{"formula": "CsCl-type RuSi", "case": "-4.5% uniaxial strain along [001], other dimensions held", "xc": "PBEsol", "E_strain [meV per atom]": 46.93, "applied uniaxial stress (σ > 0 for tension) [GPa]": -28.09}